Computed values

Q: What does r2SCAN ΔSCF on r2SCAN+rVV10 geometries give for a surface Ni atom (bonded to 5 Si, and to Mg of the adsorbate; 0.1 Å below the adsorbate-free surface's top heavy atom) beside intact adsorbed MgCp2 on clean NiSi(010) surface (indexed in Pnma with b as the shortest axis) (θ = 0.89 nm⁻²) (remark: its lab check passed, but had no case like this; the thin slab distorts; the surface is metastable, as it has a lower form; partly dissociated, with a bond stretched by over 18%; at best metastable, as a reacted form is lower)?
A: The core-level Ni 2p3/2 binding-energy shift (relative to the substrate's own line) is -0.57 eV, the initial-state part of the Ni 2p3/2 shift (relative to the substrate's own line) is -0.59 eV and the final-state (screening) part of the Ni 2p3/2 shift (relative to the substrate's own line) is 0.02 eV.